Simulation summary

- hydrogen occupying interstitial sites at the (101) twin boundary of MnP-structured NiSi, 0.99 solute atoms per nm²: RPBE (remark: not checked against measurements; a lower structure may exist) lowest segregation energy relative to the same kind of site in bulk NiSi (negative if bound) -0.68 eV